* Pd2Pb3 in P63/mmc: rVV10 density of states within about 0.2 eV of the Fermi energy 0.440 states/eV per atom
* VPd3 in P63/mmc, +1.5% biaxial strain in the (0001) plane, other dimensions held: rVV10 net magnetic moment μ 0.29 μB/atom
* tetragonal ZrTe in #109: r²SCAN cell parameter a 3.830 angstrom, lattice constant c 13.27 angstrom, mass per unit volume 7.467 g/cc, average nearest-neighbor distance ⟨d$_{NN}$⟩ 2.925 angstrom, shortest Zr nearest-neighbor distance 2.925 angstrom
* rhombohedral V$_{9}$Mo$_{4}$ in #166: PET-OMat-S (machine-learned potential) VRH shear modulus G 62.25 GPa, Hill Young's modulus E$_{H}$ 169.1 GPa, elastic stiffness c11 286.1 GPa, elastic stiffness c12 149.1 GPa, elastic stiffness c13 157.7 GPa, elastic stiffness c33 281.9 GPa
* Mn2GeAl in P4/mmm: HLE17 density of states within about 0.2 eV of the Fermi energy 0.700 states/eV per atom, Fermi-surface average of v$_{F}$ 3.275 10⁵ m/s, spin polarization near E$_{F}$ -55.34 %, highest spin moment of any atom 3.070 μB
* hexagonal GeC in #194, -2.4% uniaxial strain along [0001]: LDA elastic strain energy 1.780 meV/atom, tension-positive uniaxial stress -0.853 GPa
* monoclinic AgAu$_{3}$Sb in #15: PBEsol enthalpy of formation 0.02 eV/atom
* trigonal Ru$_{2}$Pt$_{7}$ in #162: HISS calculated band gap 0.00 eV
* orthorhombic ordered PbS$_{0.5}$Se$_{0.5}$ in #31: PET-OMat-S (machine-learned potential) V/N 28.7 Å³ per atom
* rhombohedral Ti$_{4}$C$_{3}$ in #166: PBEsol elastic stiffness c33 338.6 GPa, elastic stiffness c44 66.20 GPa, Hill-averaged Poisson ratio 0.249, longitudinal sound velocity v$_{l}$ (polycrystalline) 8.324 km s⁻¹, transverse elastic wave velocity in the polycrystal 4.810 km s⁻¹, Debye temperature derived from elastic moduli 709.6 K
* Cu3GaTe4 in I-42m: PBEsol density of states within about 0.2 eV of the Fermi energy 0.583 states/eV per atom, VRH shear modulus G 13.22 GPa, Hill Young's modulus E$_{H}$ 37.01 GPa, elastic stiffness c11 70.77 GPa, elastic stiffness c12 56.58 GPa, elastic stiffness c13 56.47 GPa
* RuIr2Ge in Fm-3m: PBEsol (remark: without LO-TO splitting) maximum zone-center phonon frequency (no LO-TO splitting) 170 cm-1
* monoclinic C$_{12}$H$_{24}$MnN$_{6}$O$_{2}$S$_{4}$ in #14, at 2 GPa: PBEsol+DMFT largest screened d-shell local moment in the paramagnetic phase 4.756 μB, largest instantaneous d-electron local moment 4.782 μB
* trigonal Mg$_{3}$Nb$_{6}$O$_{11}$ in #164, -2.25% biaxial strain in the (0001) plane, other dimensions held: HSE06 average nearest-neighbor distance ⟨d$_{NN}$⟩ 2.002 angstrom, distance from oxygen to the closest atom in its first coordination shell 1.929 angstrom, longest O bond length in the first coordination shell 2.178 angstrom
* Pb5S2SeTe2 in I4mm, +3% biaxial strain in the (110) plane, other dimensions held: MACE-MPA-0 (machine-learned potential) elastic strain energy 12.41 meV/atom, average in-plane stress (tensile positive) 1.929 GPa
* orthorhombic W$_{11}$Ru in #71: PET-OMAD-S (machine-learned potential) V/N 15.5 Å³ per atom